Calculated properties

When a Si DB backed by three N atoms near the interface of Si3N4 with the polar faces of GaN (5.1 Å into the amorphous Si3N4 from interface 2, the N face, (000-1), of GaN against Si3N4, total charge 0, reaction: Si• + HF → Si-F + H) is calculated with r2SCAN+rVV10 (remark: one path at one site in one model; the start was held apart, and is no minimum; a higher saddle may be missing; more than one step, with one saddle converged; the path dips below its start; not checked against measurements), the ΔE‡ (forward) is 0.18 eV.